## ScTiCo2Si2 (Pmn21, #31)
r²SCAN results
total magnetic moment per atom: 0.00 μ_B/atom

## Cs2W2O7 (cesium ditungstate) (P21/c, #14)
r2SCAN+U+rVV10 results
shear modulus: 31 GPa
E-modulus: 80 GPa

## Hg2Mo3I5Br3 (P-1, #2)
r2SCAN+rVV10 results
mass density: 6.31 g/cm^3
energy relative to the most stable decomposition products: 57 meV atom⁻¹
cohesion energy: 2.86 eV atom⁻¹

## Li2Ca2MgSiN4 (C2/m, #12)
r²SCAN results
formation energy per atom: -1.06 eV atom⁻¹